DFT results

- MnFe₂Co₄Ni₅ (Pmm2), +1.6% isotropic strain within the (001) plane: GGA-PBE density of states within about 0.4 eV of the Fermi level 1.017 states/eV per atom, spin polarisation near the Fermi level -39.34 %, largest spin moment on one atom 3.103 μB, energy relative to the unstrained cell 3.625 meV/atom, mean in-plane stress, positive in tension 3.142 GPa
- Sc₅Al₂N₇ (C2/m): GGA-PBEsol energy of formation -1.78 eV per atom
- ScAlN₂ (P3m1): GGA-PBEsol volume 12.2 Å³ per atom
- PtTl₂ (I4/mcm): GGA-PBE (remark: doubtful) density of states within about 0.2 eV of the Fermi level 0.367 states/eV per atom
- K₄PI (R-3m): PET-OMAD-S (machine-learned potential) (remark: doubtful: differences from other cells or methods may come from unequal k-meshes, smearings or other settings) shear modulus (Hill average) 7.32 GPa, Young's modulus (Hill average) 17.56 GPa, elastic constant C11 22.10 GPa, elastic constant C12 7.53 GPa, elastic constant C13 3.72 GPa, elastic constant C33 15.86 GPa
- Sn₂SSe₃ (P2/m): HSE06@PBE theoretical band gap 1.13 eV
- VMnB (Fmmm): GGA-PBEsol density 6.920 g/cm³, mean distance to the nearest neighbour 2.172 Å, lattice constant a 4.287 Å, lattice constant b 7.116 Å, lattice constant c 7.343 Å, mean distance from the V site to its 15 nearest neighbours 2.523 Å
- Ba4BiAs (Cmcm), +0.75% biaxial strain in the (100) plane: GGA-PBE volume 42.9 Å³ per atom
- Cu₄In₃AlO₈ (P2/m), +1% [001] uniaxial strain: LDA (remark: doubtful) hole mass (harmonic mean over directions) 1.408 m_e
- NaPF₆ (Fm-3m): GGA-PBEsol (remark: doubtful) hole mass (harmonic mean over directions) 6.059 m_e
- SrMnCO2 (Pmmm): GGA-PBE net moment 0.00 μB per atom
- HfZrTi2Si4 (Pmmm), at 12 GPa: r²SCAN volume 14.8 Å³ per atom